Experimentally, bulk GaN (β, F-43m) has a band gap of 3.23 eV (300 K, direct). Calculations on a (110) slab of zinc-blende GaN (6.4 Å thick film) with PBE0@PBE yield a calculated lowest direct band-gap energy E_dir of 3.567 eV. Calculations on a B_C center (site 1 of 2) in ordered Sn₀.₂₅Si₀.₇₅C [No. 160] (ε_biaxial = -0.5%, strain plane (111) in the ordered-cell basis, doping level 1/16) with HSEsol (remark: doubtful) yield a total spin magnetic moment of the cell of 0.000 μ_B and a largest atomic spin magnetic moment of 0.000 μ_B. With DFT (LDA), we obtain for a nanosheet of GaIn₂Se₂S a mixing energy relative to isostructural In₃Se₂S and Ga₃Se₂S sheets of 14.38 meV per atom. With DFT (LDA), we obtain for a (112̄0) slab of SnZnAs₂ [No. 156] (6.3 Å thick film) a surface energy σ of 0.68 J m⁻². Calculations on Li substituting for Mg (next to 3 Bi and 3 Sb) in Mg3SbBi [P3m1] (under -0.8% of biaxial strain in the (0001) plane, 1 in 18) with PBE+D3(BJ) (remark: doubtful: it includes the strain energy of another functional's geometry) yield a substitution energy E_sub of -0.18 eV. Calculations on a V_N (q = 0) center (next to 1 Ge and 2 Si) in ordered Ge₀.₅Si₂.₅N₄ [No. 82] (pure-element reservoirs, 28-atom supercell) with DFT-PBE yield a ΔEf of 3.96 eV. Calculations on a (110) slab of AlWAs [No. 107] (11.6 Å thick film) with PET-OMat-S (machine-learned potential) yield a surface energy σ of 1.51 J m⁻². Calculations on a (100) film of MnVO4 (about 10 Å thick ({110} on the underlying tetragonal axes)) with DFT-PBE yield an electronic density of states near the Fermi level (within about 0.2 eV) of 0.211 states/eV per atom, a spin polarization near the Fermi level of 72.78 % and a largest atomic spin magnetic moment of 3.560 μ_B. With WC, we obtain for A15 SnTa₃ (remark: doubtful) an electronic density of states near the Fermi level (within about 0.4 eV) of 0.916 states/eV per atom. Calculations on a (001) slab of AgLi [No. 141] (4.5 Å thick film) with PBE+D4 yield an E_vac − EF of 3.37 eV. With DFT-PBE, we obtain for a nanosheet of SnGeTe₂Se₂ an E_vac − EF of 5.22 eV. Calculations on a Ga_Sn center (site 3 of 3) in ordered Ge₀.₆₂₅Sn₀.₃₇₅ [No. 6] (with 16.7% gallium) with DFT-PBEsol yield an a-axis lattice constant of 6.951 Å, a b-axis lattice constant of 4.166 Å, a cell parameter along the c axis of 7.252 Å, an average distance from the impurity site to the 4 nearest atoms of 2.480 Å and a change in average atomic volume of -3.008 %. As measured, GaTe (C2/m) has an ionisation energy of 4.95 eV. Calculations on a sheet of monoclinic GaTe [C2/m] (1 layer) with PBE+D3 yield an ionization potential (IP) of 4.92 eV. With MACE-MPA-0 (machine-learned potential), we obtain for a (001) slab of C54 TiSi₂ [No. 70] (4.3 Å thick film) a surface energy σ of 1.72 J m⁻². In the lab, BiSeI (Pnma) shows an ionisation energy of 6.3 eV (approximate; BiOI contamination observed on sample surface). With DFT-r2SCAN, we obtain for a (010) slab of BiSeI [No. 62] (6.3 Å thick film) an ionization potential (IP) of 5.76 eV. With HSEsol, we obtain for a (112̄0) slab of BeNaAs [No. 194] (5.7 Å thick film) a calculated energy band gap of 1.93 eV.